Calculated properties

| formula | space group | system | theory | result |
|---|---|---|---|---|
| (100)-oriented orthorhombic WMo surface | Cmmm | 9.4 Å film | GGA-PBEsol | electronic DOS in a window of about ±0.2 eV centered on the Fermi energy 1.008 states/eV per atom |
| (001)-oriented C54 titanium disilicide surface | - | 8.4 Å film | GGA-PBEsol | electronic DOS in a window of about ±0.2 eV centered on the Fermi energy 0.704 states/eV per atom |
| (001)-oriented rutile vanadium dioxide surface | P42/mnm | 7.0 Å film | GGA-PBEsol | electronic DOS in a window of about ±0.2 eV centered on the Fermi energy 0.473 states/eV per atom; spin polarisation of the electronic states near the Fermi level 80.99 %; max. atomic spin moment ms 0.679 μB |
| hexagonal MgScPtSi | P63mc | - | GGA-PBEsol | electronic DOS in a window of about ±0.2 eV centered on the Fermi energy 0.290 states/eV per atom |